Cs3CdVSe5 (cesium cadmium vanadium selenide) (C2/m) by DFT-r2SCAN -> calculated least direct gap 0.73 eV
Ta2PtSn3 intermetallic (P2/m) by DFT-r2SCAN -> density 11.09 g/cm³, energy above competing phases 154 meV/atom, cohesive energy 5.36 eV/atom, states at Fermi level 0.68 per eV per atom
VMn2 intermetallic (P-3m1) by DFT-r2SCAN -> net magnetic moment 0.31 μB/atom
ordered P2SeS4 (I41/amd) by DFT-r2SCAN -> volume 29.9 Å³/atom
RbBaNbO4 (rubidium barium niobium oxide) (P21/c) by G0W0@r²SCAN, before the exciton -> calculated band gap by G0W0, before the exciton 6.65 eV
MnFeSi5 (manganese iron silicide) (Amm2) by DFT-r2SCAN -> volume 13.1 Å³/atom
Ti12Mn12N5 (titanium manganese nitride) (F-43m) by DFT-r2SCAN -> bulk modulus 113 GPa
Ca2Al5F19 (calcium aluminum fluoride) (P21/m) by DFT-r2SCAN -> density 3.17 g/cm³, energy above competing phases 21 meV/atom, cohesive energy 5.43 eV/atom
AgCo2O4 (silver cobalt oxide) (P2/c) by DFT-HSE06 -> volume 11.9 Å³/atom
Ag2O3 (Fdd2), no spin by DFT-r2SCAN -> formation energy -0.04 eV/atom; vs measured: Ag2O3 (Fdd2): formation enthalpy 33.89 kJ/mol
Cs4Mn3(AsF6)F9 (P21/m) by r²SCAN+U -> volume 18.3 Å³/atom
NiFe2SiO6 (Pbca) by r²SCAN+U -> formation energy -2.00 eV/atom
ordered CuI0.5Br0.5 (P3m1) by DFT-r2SCAN -> calculated least direct gap 1.53 eV
RuV2O7 (ruthenium vanadium oxide) (Cmcm) by r²SCAN+rVV10 -> density 3.81 g/cm³, cohesive energy 5.73 eV/atom
K2Ba2OTe2 (I4/mmm) by DFT-r2SCAN -> shear modulus 13 GPa, Young's modulus 34 GPa
ScNi2 (Fd-3m), (100) surface, no spin by DFT-r2SCAN -> work function 3.69 eV